DFT results

elementary step *CHOH → *HCO + *H on tetragonal-phase MoSi$_2$(110) with mixed Mo/Si termination / RPBE//rev-vdW-DF2 (remark: not checked against measurements) / reaction energy E$_{rxn}$, non-interacting separate adsorbates: -0.83 eV
4H-SiC, Ti–S defect pair (Ti$_{\mathrm{Si}}$–S$_{\mathrm{C}}$), 4H polytype, charge +2, on the C site with 4 Si at 1.89 Å and the Si site with 4 C at 1.88 to 1.89 Å, atom: C with 3 Si at 1.85 to 1.89 Å and 1 Ti at 1.97 Å, 2.0 Å from the defect / HSE06 ΔSCF on r2SCAN geometries (remark: such values missed their lab check) / C 1s BE shift referenced to the same crystallographic site in the pristine host: 0.26 eV / C 1s core-level shift with respect to the site-averaged pristine bulk value: 0.24 eV
AlH$_2$(CH$_3$) adsorbate on Ni$_2$Al$_3$(10-11), Al-terminated / rev-vdW-DF2 / shortest Al-Al bond length at the adsorbate/surface interface: 2.68 Å / nearest-neighbour H_ads–Al_surf distance: 1.67 Å / aluminum–carbon bond length in the adsorbate: 1.97 Å / carbon–hydrogen bond length in the adsorbate: 1.10 Å / aluminum–hydrogen bond length in the adsorbate: 1.96 Å
lone Fe adatom on the H-terminated diamond(111) surface, one H per top-layer C atom / r2SCAN+rVV10 / minimum adatom–H distance at the TS of the lowest-barrier hop: 2.26 Å / height above the topmost atom of the clean surface at the saddle point of the lowest-barrier hop: 2.04 Å / Bader charge in the transition state (TS) of the easiest hop: 0.03 e / adatom spin moment magnitude (Hirshfeld) at the lowest-barrier hopping saddle point: 3.90 μB
gallium aluminum phosphide (GaAl$_3$P$_4$) (P-43m), Ag on the Al site, ordered alloy, at the chemical-potential limit that minimizes the defect formation energy, μ_Ag = 0 eV and μ_Al = -1.42 eV referenced to the elements / r2SCAN with HSE06 band edges (remark: not checked against measurements) / defect formation energy at the valence band maximum (q = +1): 1.91 eV / defect formation energy at the valence band maximum (q = 0): 2.21 eV / defect formation energy at the valence band maximum (q = -2): 4.45 eV
amorphous 2:3:1 indium-gallium-zinc oxide, O atom (bonded to 1 In and 2 Ga; 3.58 Å from the defect) at interstitial H (charge +1; as a hydroxyl; nearest metals Ga at 2.4 Å, Ga at 2.7 Å, Ga at 2.7 Å, Ga at 3.4 Å and In at 3.5 Å) / HSE06 on r2SCAN geometries (remark: such values missed their lab check; a learned potential made the glass) / C_Q (e²qQ/h) of ¹⁷O: 5.27 MHz
stibnite (Sb$_2$S$_3$), Ru in an interstitial position / HSE (remark: a lower state may be missing; less sure for a partly filled d or f shell; this method missed its lab check) / (+3/+2) defect level above the top of the valence band: 0.48 eV / (+3/+2) defect level below the bottom of the conduction band: 1.36 eV / (+2/-2) defect level above the top of the valence band: 1.25 eV / (+2/-2) defect level below the bottom of the conduction band: 0.59 eV / (-2/-4) defect level above the top of the valence band: 1.40 eV / (-2/-4) defect level below the bottom of the conduction band: 0.44 eV
fluorinated m-HfO$_2$(-111), F areal density 18.3 × 10¹⁴ cm⁻², top Hf atom (originally bonded to 6 F; already out on the surface, 6.3 Å from its lattice site) carrying 2 dmae (the surface has 2 F fewer; dmae = 2-dimethylaminoethoxide), reconstructed surface, 1.31 nm² cell / r2SCAN+rVV10 (remark: includes a rearrangement of the surface; the surface has many rebuilt forms, and lower ones may exist; the surface is metastable, as it has a lower form) / QTAIM charge of the Hf atom: 2.73 e / total Bader charge of the ligands: -1.02 e / outward shift of the Hf atom: -0.01 Å / length of the shortest bond between Hf and a surface atom: 2.13 Å / N$_b$(Hf–surface), remaining: 2
beta-Ga2O3 (C2/m), Be on Ga's site next to F on O's site, charge 0, on the Ga site with 4 O at 1.84 to 1.87 Å and the O site with 3 Ga at 1.84 to 1.94 Å / r²SCAN (remark: such values missed their lab check) / ΔE$_B$(O 1s) relative to the perfect crystal (initial state, mean of 2 atoms 2.0 Å from the defect centre): -0.45 eV / O 1s XPS binding energy shift from the pristine host (initial-state approximation, one atom 2.2 Å away from the defect center): -0.50 eV / ΔE$_B$(O 1s) relative to the perfect crystal (initial state, mean of 2 atoms 3.1 Å from the defect centre): 0.10 eV / ΔE$_B$(O 1s) relative to the perfect crystal (initial state, mean of 2 atoms 3.2 Å from the defect centre): 0.01 eV / O 1s XPS binding energy shift from the pristine host (initial-state approximation, one atom 3.7 Å away from the defect center): 0.22 eV / ΔE$_B$(O 1s) relative to the perfect crystal (initial state, mean of 2 atoms 3.8 Å from the defect centre): 0.11 eV
zero-bias MIM junction of FE HfO$_2$(001) (Pca2_1) with Mo(110) on both sides, 8 cation planes thick, bcc Mo strained to fit the film, abrupt single-domain model, polarization counted from cubic fluorite, with 1 O added for each outermost cation at its top interface, polarized toward the top interface / RPBE on r2SCAN+rVV10 geometries (remark: not checked against measurements; an energy is sensitive to the k-mesh; includes any change in the interface's reconstruction) / energy of the oxidized interface relative to the stoichiometric one (uncorrected, referenced to O$_2$ at 0 K): -3.36 eV per O added
N2O adsorbed on aminated monoclinic HfO2(001), with 3.8 bridging NH2 and 3.8 bridging OH per nm², coverage 0.95 per nm², intact / HSE06-D3//r2SCAN+rVV10 (remark: not checked against measurements; the surface is metastable, as it has a lower form) / energy of adsorption, negative when adsorption is favorable: -0.34 eV
cubic CaF$_2$, H–Y defect pair (H$_{\mathrm{i}}$–Y$_{\mathrm{Ca}}$), charge 0, atom: F with 3 Ca at 2.26 to 2.40 Å and 1 Y at 2.28 Å, 2.3 Å from the defect / HSE06 ΔSCF on r2SCAN geometries (remark: such values missed their lab check, which had only other elements) / F 1s core-level shift (CLS) referenced to the ideal bulk crystal: 0.29 eV
amorphous phase of InGaZnO$_4$, reaction Zn-O + H2 → Zn-H + H-O of one molecule with one Zn-O bond, attack on Zn in one ZnO4 unit, breaking a representative 1.99 Å bond to O with 3 Zn and 1 In neighbors at 107°, 108° and 126° to that bond / r2SCAN+rVV10 (remark: this method missed its lab check on reaction energies; a learned potential made the glass; other bonds change too; the search is unsure in glasses with a metal; reducing the cations instead may be far more favourable) / ΔG$_{rxn}$ (25 °C, each gas at 1 bar): 1.76 eV / ΔG$_{rxn}$ (400 °C, each gas at 1 bar): 2.27 eV / ΔG$_{rxn}$ (900 °C, each gas at 1 bar): 2.94 eV
hexagonal BN, Si–O defect pair (Si$_{\mathrm{B}}$–O$_{\mathrm{N}}$), at the measured lattice, charge -1, spin 1/2, about C1 symmetry, nucleus: B with 3 N at 1.52 to 1.53 Å, 2.16 Å from the atom with the most spin / DD-PBE0 on HSE06 geometries (remark: this charge is never the stable one) / ¹¹B isotropic HFCC: 63.6 MHz / axial part b of the boron-11 hyperfine tensor (where A∥ = a + 2b): 8.88 MHz / e²qQ/h for ¹¹B: 0.53 MHz / integrated spin magnetization in the atom's Voronoi volume: 0.129 electrons
aluminum nitride (AlN), Ag on the Al site, charge +1, spin 3/2, about C3v symmetry, nucleus: N with 3 Al at 1.88 to 1.90 Å and 1 Ag at 2.12 Å, 2.12 Å from the atom with the most spin, mean of 3 alike / HSE / ¹⁴N isotropic hyperfine coupling constant: 5.74 MHz / nitrogen-14 anisotropic hyperfine parameter (A∥ − a)/2: 7.66 MHz / C$_Q$(¹⁴N): 4.37 MHz / electric field gradient asymmetry parameter: 0.01 / integrated spin magnetization in the atom's Voronoi volume: 0.523 electrons / s-orbital spin population in the atom's PAW sphere: 0.013 electrons
amorphous oxide of In and Zn in the atomic ratio 1:2, Zn atom (bonded to 4 O at 1.96 to 2.11 Å), non-defective cell, melt-quench realization 5 / r²SCAN (remark: such values missed their lab check; a learned potential made the glass; the sign means little, as η is near 1) / electric quadrupole interaction constant C_Q(⁶⁷Zn): 22.6 MHz / quadrupolar asymmetry parameter η$_Q$: 0.94